Calculated properties

monoclinic Zn4TaPN6 in Cm was studied in DFT-r2SCAN, where its lowest optical phonon at the zone centre (negative if imaginary) equals 113.8 cm⁻¹.
Within DFT-PBEsol, rhombohedral Mg2Cd3S5 in R3m (at 1 GPa) is found to have a lowest optical phonon at the zone centre (negative if imaginary) of 29.29 cm⁻¹, a mean electronic relative permittivity of 5.317, a long-wavelength refractive index (mean over directions) of 2.306 and a birefringence (extraordinary less ordinary index) of -0.024.
Within PET-OMAD-S (machine-learned potential), orthorhombic ScBa2TaO6 in Amm2 (remark: doubtful) is found to have a lowest optical phonon at the zone centre (negative if imaginary) of 33.29 cm⁻¹.
Within r²SCAN+D3(BJ), triclinic SbP3O4F4 in P1 (in the AsP3O4F4 lattice) is found to have a lowest optical phonon at the zone centre (negative if imaginary) of 51.80 cm⁻¹.
Within DFT-PBEsol, orthorhombic Ba2BiSb2 in Immm is found to have a lowest optical phonon at the zone centre (negative if imaginary) of 47.51 cm⁻¹.
Ge3Si5 in I-42m was studied in DFT-r2SCAN, where its lowest optical phonon at the zone centre (negative if imaginary) equals 117.0 cm⁻¹.
trigonal InAl2P2Sb in P3m1 was studied in DFT-PBEsol, where its lowest optical phonon at the zone centre (negative if imaginary) equals 38.75 cm⁻¹.
Within PET-OMat-S (machine-learned potential), tetragonal CaPdNiP2 in I-4m2 (+3.6% [001] uniaxial strain, lateral dimensions fixed) is found to have a lowest optical phonon at the zone centre (negative if imaginary) of 81.28 cm⁻¹.
Within GAM, tetragonal CuGa3As2Te2 in P-4m2 is found to have a lowest optical phonon at the zone centre (negative if imaginary) of 44.47 cm⁻¹.
tetragonal YSbSe in I4/mmm was studied in SevenNet-0 (machine-learned potential), where its lowest optical phonon at the zone centre (negative if imaginary) equals 33.92 cm⁻¹.
orthorhombic WIn2PO8 in Cmmm was studied in DFT-PBEsol, where its lowest optical phonon at the zone centre (negative if imaginary) equals 83.76 cm⁻¹.
Within DFT-r2SCAN, orthorhombic CaSnSb2O8 in Cmmm is found to have a lowest optical phonon at the zone centre (negative if imaginary) of 94.15 cm⁻¹.
Within DFT-HSE06, hexagonal LiNbTe2 in P6_3/mmc is found to have a lowest optical phonon at the zone centre (negative if imaginary) of 35.30 cm⁻¹.
tetragonal MgCeSn in I4/mmm was studied in DFT-r2SCAN, where its lowest optical phonon at the zone centre (negative if imaginary) equals 63.92 cm⁻¹.
cubic Cu3AsS4 in P-43m (+2% [110] uniaxial strain, lateral dimensions fixed) was studied in PET-OMat-S (machine-learned potential), where its lowest optical phonon at the zone centre (negative if imaginary) equals 75.26 cm⁻¹.
Within PET-OMAD-S (machine-learned potential), orthorhombic SrScAlTeSe3 in Aem2 is found to have a lowest optical phonon at the zone centre (negative if imaginary) of 48.44 cm⁻¹.
Within DFT-r2SCAN, zinc-blende BeS ([110] axis strained uniaxially by +1%) is found to have a lowest optical phonon at the zone centre (negative if imaginary) of 545.9 cm⁻¹, a mean lattice thermal conductivity at 300 K of 142.7 W/(m K) and a mean lattice thermal conductivity at 300 K with a single isotope of each element of 154.4 W/(m K).
Within PET-OMAD-S (machine-learned potential), trigonal Co2SnSi2 in P-3m1 is found to have a lowest optical phonon at the zone centre (negative if imaginary) of 68.20 cm⁻¹.
cubic Li3Tl in Fm-3m ((111) in-plane biaxial strain of +0.5%) was studied in PET-OMAD-S (machine-learned potential), where its lowest optical phonon at the zone centre (negative if imaginary) equals 181.2 cm⁻¹.
tetragonal MnCuAl in P4/nmm was studied in HSE12, where its lowest optical phonon at the zone centre (negative if imaginary) equals -169.3 cm⁻¹.
Within DFT-PBEsol, rhombohedral SnGe2Si3N8 in R-3m is found to have a lowest optical phonon at the zone centre (negative if imaginary) of 172.2 cm⁻¹, a mean electronic relative permittivity of 6.263, a mean lattice thermal conductivity at 300 K of 38.09 W/(m K), a lattice thermal conductivity across the c axis at 300 K of 36.48 W/(m K), a lattice thermal conductivity along the c axis at 300 K of 41.29 W/(m K) and a mean lattice thermal conductivity at 300 K with a single isotope of each element of 40.34 W/(m K).
monoclinic NbW4Mo in C2/m was studied in DFT-PBEsol, where its lowest optical phonon at the zone centre (negative if imaginary) equals 148.9 cm⁻¹.
Within DFT-PBEsol, monoclinic SrHfV2O8 in C2/m ([001] axis strained uniaxially by +1.5%) is found to have a lowest optical phonon at the zone centre (negative if imaginary) of 33.68 cm⁻¹, a mean electronic relative permittivity of 3.860 and a long-wavelength refractive index (mean over directions) of 1.965.
Within PET-OMat-S (machine-learned potential), tetragonal Ir10CoNi in I4/mmm is found to have a lowest optical phonon at the zone centre (negative if imaginary) of 77.25 cm⁻¹.